formula & space group & case & theory & remark & formation energy E_f of the defect with charge +2 for a Fermi level at the top of the valence band [eV] & formation energy E_f of the defect with charge +1 for a Fermi level at the top of the valence band [eV] & formation energy E_f of the defect with charge 0 for a Fermi level at the top of the valence band [eV] & formation energy E_f of the defect with charge -1 for a Fermi level at the top of the valence band [eV] & midgap formation energy [eV] \\
\hline
CuAu-ordered Ga0.5Al0.5As & P-4m2 & substitutional P impurity at the Ga site, an ordered alloy, in the growth that favours it most, with chemical potentials relative to the elements of -0.24 eV for P and -0.9 eV for Ga & r2SCAN with HSE06 band edges & not checked against measurements & 0.47 & 1.13 & 2.25 & 3.87 & 2.06 \\